Computed values

We ran SevenNet-0 (machine-learned potential) on Y₂Al₂GeSi (#38) and found that its average volume per atom is 20.2 A^3/atom.
When In2Ga2AlAs5 (R3m) is calculated with PBE, the lowest zone-center optical phonon frequency (negative if imaginary) is 35.42 cm⁻¹.
When Te₈I (#5) (far configuration) is calculated with LDA (remark: doubtful: it includes the strain energy of another functional's geometry), the energy of the pair relative to the two isolated defects is -0.232 eV.
When In₂AlGaP₂As₂ (#6) is calculated with PBEsol, the average distance from Ga to its 4 nearest neighbors is 2.422 angstrom and the average distance from Al to its 4 nearest neighbors is 2.422 angstrom.
We ran PBE on the (001) surface of rock-salt YSb (Fm-3m) (15.3 Å film) and found that its workfunction is 4.05 eV.
We ran PBE+D3(BJ) on a two-dimensional crystal of MgSbSe₃ (#148) (1 ML) and found that its mean distance to the closest neighbouring atom is 2.563 angstrom, its vertical distance between the top and bottom atoms is 3.630 angstrom and its unit-cell parameter a is 6.647 angstrom.
We ran PBEsol on Cd substituting for Ga in ScIn₂GaN₄ (#156) (site fraction 1/4) (remark: doubtful: the moment doesn't fit the electron count, so bands are partly filled on this k-mesh) and found that its calculated largest energy gap near the Fermi level is 0.710 eV and its calculated energy of the lowest unoccupied state relative to the highest occupied state is 0.000 eV.
When a neutral Sb monovacancy in ordered AlSb₀.₂₅As₀.₇₅ (#215) (32-atom supercell) is calculated with r2SCAN, the calculated largest energy gap near the Fermi level is 0.955 eV and the calculated energy of the lowest unoccupied state relative to the highest occupied state is 0.000 eV.
We ran GLLB-SC on rock-salt BaS (Fm-3m) and found that its calculated Eg is 4.41 eV. When it is measured, the band gap is 4.0 eV.
When a neutral Te antisite on the Pb site (next to 2 Se and 4 Te) in Pb₂Sn₄Se₃Te₃ (#10) (24-atom cell, μi = μi(pure element)) is calculated with LAK, the E_f is 1.41 eV.
When the (10-10) surface of LuF3 (P-3m1) (10.1 Å film) is calculated with HSE06@PBE, the ionisation energy is 11.06 eV.
We ran LDA on tetragonal SnP(1 1 0) (10.8 Å slab) (remark: doubtful: it includes the strain energy of another functional's geometry) and found that its specific surface energy is 0.67 J/m².